F-43m ZnS(110) on R3m GeTe(11-20) was studied in r2SCAN+rVV10, where its ideal work of separation (W_sep) equals 0.26 J/m², its shortest interatomic distance across the interface equals 2.70 Å and its interface dipole barrier equals 0.30 eV.
P-4m2 InGaSb2(112) [zincblende (110)] on F-43m AlSb(110) was studied in r2SCAN+rVV10 with HSE06 band edges (remark: not checked against measurements), where its barrier height for holes going from the film to the substrate equals 0.60 eV and its barrier height for electrons going from the substrate to the film equals -0.84 eV.
Within r2SCAN+rVV10, the Pnma platinum monogermanide (001)/P4/nmm SrTiN2(001) interface is found to have a shortest interatomic distance across the interface of 1.92 Å and an interface dipole barrier of 3.22 eV.
Within r²SCAN, the interface between a-La0.7Sc0.3O1.09N0.27 and 4H-SiC (remark: a learned potential made the glass) is found to have a density ρ of the insulating film of 5.453 g cm⁻³ and a gate dielectric optical permittivity ε_opt of 4.674.
the lanthanum indate/lanthanum yttrium oxide heterojunction, coherently strained to (001)-oriented LaYO3 was studied in a dielectric-dependent hybrid+SOC, where its barrier height for holes going from the first layer to the second layer equals 0.197 eV, its calculated bandgap of the first layer equals 4.559 eV and its calculated bandgap of the second layer equals 6.857 eV.
the Amm2 potassium niobate (010)/Pnma yttrium orthoferrite (001) interface was studied in r2SCAN+rVV10 with HSE06 band edges, where its barrier height for holes going from the film to the substrate equals -1.17 eV and its barrier height for electrons going from the substrate to the film equals -1.51 eV.
Within r²SCAN, the iridium monosilicide/AlGaAs2(110) interface is found to have an interfacial energy γ of 1.35 J/m².
Within r2SCAN+rVV10 with HSE06 band edges, F-43m AlP(110) on Pbcn CaNb2O6(010) is found to have a barrier height for holes going from the film to the substrate of 3.68 eV and a barrier height for electrons going from the substrate to the film of 0.66 eV.